AlCl3 adsorbed on an isolated graphene sheet, coverage 0.77 per nm², intact by r²SCAN+rVV10 => closest nonbonded contact between adsorbate Al and surface C 2.92 Å, largest change in Al–Cl bond distance upon adsorption 0.014 Å